| Crystal | Symmetry | System | Method | Remark | Result |
|---|---|---|---|---|---|
| HF2⁻ attack on a Sn(OH)3-OSn(OH)3 cluster representing SnO2 with Sn–O bond rupture in aqueous medium | - | 2 additional explicit water molecules, 1 M etchant, pathway in which the metal first binds the incoming group | ωB97M-V/C-PCM//B3LYP-D4 | this method missed its lab check; includes the metal's uptake of water; the metal may hold too few waters; forms with a further bridge, which can be much lower, were left out | ΔGPC relative to isolated reactants (T = 25 °C) -121.2 kJ mol⁻¹ |
| amorphous oxide of In and Zn in the atomic ratio 1:3 | - | O atom (neighbours Zn at 1.90 Å (which has 4 O), Zn at 1.92 Å (4 O), Zn at 2.01 Å (4 O), Zn at 2.06 Å (5 O)), non-defective cell, melt-quench realization 5, spectrum broadened by 1 eV, photon energies calibrated using the experimental ZnO peak | r2SCAN with half a core hole | not checked against measurements; a learned potential made the glass | O K-edge XANES peak height (absolute cross section, peak 1 of 3) 1.27 Mb; O K-edge XAS peak cross-section (peak 2 of 3) 0.69 Mb; peak absorption cross section σ_peak at the oxygen K edge (3rd peak out of 3) 0.61 Mb |
| ZrN | Fm-3m | Ga substituting for Zr at the cation-centred (111) coherent twin boundary | DFT (r2SCAN) | not checked against measurements | E_seg at the site nearest the fault plane, negative for binding 0.942 eV; minimum segregation energy among sites near the fault, negative if attractive -0.094 eV; Δγ per 1% of sites (dilute random solution estimate) 10.9 mJ/m² |
| m-HfO2 | - | Zr at the Hf position adjacent to Ti at the Hf position, charge -2, spin 1, about C1 symmetry, nucleus: Hf with 7 O at 2.05 to 2.27 Å, 3.39 Å from the atom with the most spin | hybrid DFT (HSE06) | hardly checked against measurements for such a metal; the isotropic part lacks core polarization | ¹⁷⁷Hf A-tensor eigenvalue of smallest magnitude 2.52 MHz; intermediate-magnitude principal value of the ¹⁷⁷Hf hyperfine tensor 2.68 MHz; ¹⁷⁷Hf HFC principal value Aii (greatest in magnitude) 2.80 MHz |
| aqueous [Ag(C3H3O4)(H2O)3] | - | tetrahedral, singlet, ligand bound by 1 carboxyl O, protonated at carboxyl O; ligand, in any protonation state: malonate | ωB97M-V/SMD//B3LYP-D4 with 12 explicit outer waters | - | total IAO charge on the outer water molecules 0.01 e |
| amorphous In-Ga-Zn oxide (In:Ga:Zn = 5:1:6) | - | In atom (bonded to 5 O; 3.90 Å from the defect) at an O vacancy holding two H (charge 0; as one H on metal and a hydroxyl; the missing O was bonded to 2 In and 1 Ga; nearest metals Ga at 1.9 Å, In at 2.3 Å, In at 2.5 Å, Zn at 3.2 Å and Zn at 3.8 Å) | DFT (r2SCAN) | not checked against measurements; a learned potential made the glass; it may ionize in a larger cell; with the core hole its sign may differ | initial-state contribution to the In 1s binding energy shift from the average over In atoms in the defect-free film 0.26 eV; In 1s binding energy shift without final-state effects, relative to the same atom in the absence of the defect -0.04 eV |
| amorphous In-Ga-Zn oxide (In:Ga:Zn = 3:1:1) | - | O atom (bonded to 3 In and 1 Ga; 2.84 Å from the defect) at an O vacancy holding one H (charge -1; as H on metal; the missing O was bonded to 4 In; nearest metals In at 2.2 Å, In at 2.3 Å, In at 2.5 Å, In at 2.6 Å and Ga at 3.5 Å) | DFT (r2SCAN) | such values missed their lab check; a learned potential made the glass; it may ionize in a larger cell; metals trap two of the electrons, and in HSE06 such forms are almost never as stable as charge +1 | ¹⁷O quadrupolar coupling constant C_Q -2.83 MHz; EFG asymmetry parameter η 0.15 |
| H2O2* → OOH* + H* on Ir(111) at an hfac precoverage of 1.9 nm⁻² | - | 1.61 nm² cell, hfac: hexafluoroacetylacetonate | harmonic transition-state theory on RPBE//rev-vdW-DF2 | the barrier may be far too high, as the path may not begin at the reactant's lowest pose; any barrier to entering the layer is left out; only an estimate, as no saddle converged; may be too fast, as any rise to the separated fragments isn't counted; a reactant or product has no intact minimum; further bonds break past the saddle | common logarithm of the reaction probability per surface collision from the gas phase at 300 °C, layer blocking not included -10.3 |
| Si(100)-(2×1), with one H on each dimer atom | - | band of the Hf-O stretch of O bonded to C and Hf (one mode per cell) at the reacting site after the step Si-H* + Hf(MeCp)2Me(OMe) → Si-Hf(MeCp)2(OMe)* + CH4, 1.2 nm² cell | DFT-PBEsol | the product may have lower forms | average bond length for the stretching mode 1.928 Å |
| PdSi | Pnma | freestanding 1.36-nm-diameter nanowire oriented along the [010] direction, longitudinal transport at 300 K, one 34-atom Pd17Si17 unit per period | PBEsol on rescaled r2SCAN geometries | not checked against measurements | ballistic Landauer conductance 8.00 G₀; ballistic electrical conductance divided by cross-section area 0.430 ×10¹⁵ S/m²; area-normalized ballistic conductance relative to bulk 0.862; CRTA conductivity divided by the bulk value at identical τ 0.486 |
| the gas-phase protolysis WHCp2I + HI → WCp2I2 + H2 | - | - | ωB97X-D3(BJ) | - | entropy of the singlet transition state relative to the separated reactants at 298 K and 1 bar -135.4 J/(mol K); ZPE correction to the singlet barrier height measured from the isolated reactants 2.1 kJ mol⁻¹ |
| Co | Fm-3m | P interstitial defect, ferromagnetic, energetically preferred site, P with 6 Co neighbors, P referenced to gas-phase P2 | RPBE | not checked against measurements | solution energy without ZPE correction 0.67 eV; ZPE-corrected solution energy 0.73 eV |